Experiment gives Si (Fd-3m) a vacancy formation energy of 3.95 eV (single crystal, from unified metal diffusion and crystal growth defect data). With r2SCAN meta-GGA, we obtain for a neutral silicon vacancy in BC8 silicon (32 atoms per supercell, pure elements as reference) a ΔE_f of 2.40 eV.
With r2SCAN meta-GGA, we obtain for a neutral Li vacancy in β-LiPb (Pm-3m) (32-atom cell, Pb-rich) (remark: doubtful) a ΔE_f of 0.24 eV.
With r2SCAN+D3(BJ), we obtain for a neutral Cd interstitial in Cd5Hg2SeTe6 (Imm2) (28-atom cell, from the pure elements) (remark: doubtful: it includes the strain energy of another functional's geometry) a ΔE_f of 1.06 eV.
Calculations on neutral interstitial copper in Cl6CsPdRb (F-43m) (36 atoms per supercell, pure elements as reference) with DFT-LDA (remark: doubtful: it includes the strain energy of another functional's geometry) yield a ΔE_f of -0.20 eV.